{"formula": "L21 GaMnCo2", "case": "biaxial ε∥ = -1%, (111) plane", "xc": "WC", "electronic density of states near the Fermi level (within about 0.2 eV) [states/eV per atom]": 0.558, "Fermi velocity averaged over the Fermi surface [10⁵ m/s]": 1.906, "spin polarization near the Fermi level [%]": 76.04, "largest local spin magnetic moment μ_spin [Bohr magnetons]": 2.597, "measured": "unstrained GaMnCo2 (L21, Fm-3m): ordered moment = 3 μB (for Mn)"}